Q: What does HSE06 give for Heusler TiPd2Al [Fm-3m]?
A: The electronic density of states near the Fermi level (within about 0.2 eV) is 0.640 states/eV per atom and the ⟨vF⟩ is 4.305 10⁵ m/s.

Q: What does r2SCAN give for Cr2 Rh3 Zn1 [P4/mmm, no. 123]?
A: The electronic density of states near the Fermi level (within about 0.2 eV) is 0.791 states/eV per atom, the DOS spin polarization near EF is 65.79 % and the maximum local spin moment is 2.742 Bohr magnetons.

Q: What does HSE06 give for a (11-20)-oriented surface of Co1 Ga4 La1 Rh2 [R-3m, no. 166] (slab thickness = 10.4 Å)?
A: The electronic density of states near the Fermi level (within about 0.2 eV) is 0.416 states/eV per atom.

Task: estimate the r2SCAN+SOC result for a (100)-oriented surface of Bi1 Hf1 Mg1 [P4/nmm, no. 129] (slab thickness = 10.8 Å).
Answer: electronic density of states near the Fermi level (within about 0.2 eV) 0.436 states/eV per atom

Task: estimate the MGGAC result for the (110) surface of Ca2YAg [P4mm] (7.7 Å film) (remark: doubtful).
Answer: electronic density of states near the Fermi level (within about 0.2 eV) 0.916 states/eV per atom

Task: estimate the HSE06 result for the (100) surface of Y2SiS [I41/amd] (11.2 Å film).
Answer: electronic density of states near the Fermi level (within about 0.2 eV) 0.124 states/eV per atom

Q: What does WC give for a (11-20)-oriented surface of Mo2 N4 Ti1 V1 [P-6m2, no. 187] (slab thickness = 4.2 Å)?
A: The electronic density of states near the Fermi level (within about 0.2 eV) is 0.704 states/eV per atom.

Task: estimate the r2SCAN result for Fe1 Ge1 Hf1 [P4/nmm, no. 129].
Answer: electronic density of states near the Fermi level (within about 0.2 eV) 0.488 states/eV per atom

Task: estimate the r2SCAN+SOC result for Al2 Au1 Ca1 [Cmcm, no. 63].
Answer: electronic density of states near the Fermi level (within about 0.2 eV) 0.293 states/eV per atom

Q: What does PBEsol give for the (100) surface of Fe7Ir [I4/mmm] (8.0 Å film)?
A: The electronic density of states near the Fermi level (within about 0.2 eV) is 1.065 states/eV per atom and the maximum local spin moment is 2.724 Bohr magnetons.

Task: estimate the r2SCAN result for B1 F6 K2 [Cm, no. 8].
Answer: electronic density of states near the Fermi level (within about 0.2 eV) 0.475 states/eV per atom

Q: What does r2SCAN+SOC give for a (010)-oriented surface of Ga1 Ru2 V2 [Cmcm, no. 63] (slab thickness = 10.6 Å)?
A: The electronic density of states near the Fermi level (within about 0.2 eV) is 0.950 states/eV per atom.

Q: What does HISS give for a (100)-oriented surface of Al1 Au2 Ba6 [Fmmm, no. 69] (slab thickness = 8.5 Å)?
A: The electronic density of states near the Fermi level (within about 0.2 eV) is 0.820 states/eV per atom.

Task: estimate the optPBE-vdW result for a (100)-oriented surface of Ba1 Ca1 Pt1 [P4/nmm, no. 129] (slab thickness = 7.1 Å).
Answer: electronic density of states near the Fermi level (within about 0.2 eV) 0.361 states/eV per atom

Task: estimate the r2SCAN+SOC result for a (110)-oriented surface of Ag1 Ca3 Pd2 [P4/mmm, no. 123] (slab thickness = 5.0 Å).
Answer: electronic density of states near the Fermi level (within about 0.2 eV) 0.405 states/eV per atom

Q: What does HSE06 give for a (100)-cut slab of Ge2 La1 Pd1 Si1 (≈11-Å-thick layer with the outermost La substituted by Y, indices in the ordered crystal's lattice basis)?
A: The electronic density of states near the Fermi level (within about 0.2 eV) is 0.231 states/eV per atom.

Q: What does HSE06 give for a (100)-oriented surface of Mo8 V3 [C2/m, no. 12] (slab thickness = 4.7 Å)?
A: The electronic density of states near the Fermi level (within about 0.2 eV) is 0.704 states/eV per atom.

Task: estimate the PBEsol result for the (110) surface of VFe4Pt5 [P4/mmm] (7.6 Å film) (remark: doubtful).
Answer: electronic density of states near the Fermi level (within about 0.2 eV) 1.068 states/eV per atom, DOS spin polarization near EF -35.72 % and maximum local spin moment 3.135 Bohr magnetons

Task: estimate the PBEsol result for a (110)-oriented surface of Ag3 Pt1 Zn4 [P4/mmm, no. 123] (slab thickness = 6.1 Å) (remark: doubtful).
Answer: electronic density of states near the Fermi level (within about 0.2 eV) 0.472 states/eV per atom

Task: estimate the LDA result for a (001)-oriented surface of Nb1 Sb1 Ti1 [P4/nmm, no. 129] (slab thickness = 17.6 Å).
Answer: electronic density of states near the Fermi level (within about 0.2 eV) 0.874 states/eV per atom

Task: estimate the HSE06 result for a (101)-oriented surface of Mo1 W6 [I4/mmm, no. 139] (slab thickness = 9.4 Å).
Answer: electronic density of states near the Fermi level (within about 0.2 eV) 0.577 states/eV per atom

Task: estimate the HSE06 result for Co4 Ga1 Sc5 [P4/mmm, no. 123].
Answer: electronic density of states near the Fermi level (within about 0.2 eV) 0.292 states/eV per atom and maximum local spin moment 1.468 Bohr magnetons

Task: estimate the r2SCAN result for a (10-10)-cut slab of La3 Ni1 Pt2 Sn3 (≈13-Å-thick layer with the outermost La substituted by Lu, indices in the ordered crystal's lattice basis).
Answer: electronic density of states near the Fermi level (within about 0.2 eV) 0.503 states/eV per atom

Task: estimate the HSE06 result for the (110) surface of Nb2Rh3Zn [P4/mmm] (4.1 Å film) (remark: doubtful).
Answer: electronic density of states near the Fermi level (within about 0.2 eV) 0.461 states/eV per atom

Q: What does HSE06 give for a (101)-oriented surface of Al1 Mg4 Sn1 [P4/mmm, no. 123] (slab thickness = 3.9 Å)?
A: The electronic density of states near the Fermi level (within about 0.2 eV) is 0.375 states/eV per atom.

Task: estimate the WC result for the (001) surface of PdNi [C2/m] (8.6 Å film).
Answer: electronic density of states near the Fermi level (within about 0.2 eV) 1.493 states/eV per atom, DOS spin polarization near EF -78.92 % and maximum local spin moment 0.833 Bohr magnetons

Q: What does r2SCAN give for Zr2Ni7 [C2/m]?
A: The electronic density of states near the Fermi level (within about 0.2 eV) is 0.815 states/eV per atom.

Q: What does PBEsol give for a (010) film of Hf2Co2Zn (about 10 Å thick (on the ordered crystal's own axes), with Cu for the outermost Co)?
A: The electronic density of states near the Fermi level (within about 0.2 eV) is 0.909 states/eV per atom.

Task: estimate the HISS result for Al3 Ru4 W1 [I4/mmm, no. 139].
Answer: electronic density of states near the Fermi level (within about 0.2 eV) 0.197 states/eV per atom

Q: What does mBEEF give for a (110)-oriented surface of Ag1 Ga1 Zn2 [P4/mmm, no. 123] (slab thickness = 9.6 Å) (remark: doubtful)?
A: The electronic density of states near the Fermi level (within about 0.2 eV) is 0.209 states/eV per atom.

Task: estimate the HSE06 result for a (001)-oriented surface of B19 MoRh [Pmma, no. 51] (slab thickness = 9.6 Å).
Answer: electronic density of states near the Fermi level (within about 0.2 eV) 0.799 states/eV per atom

Task: estimate the r2SCAN result for a (001)-oriented surface of Hf3 N7 Ti2 Zr2 [C2/m, no. 12] (slab thickness = 13.9 Å).
Answer: electronic density of states near the Fermi level (within about 0.2 eV) 0.413 states/eV per atom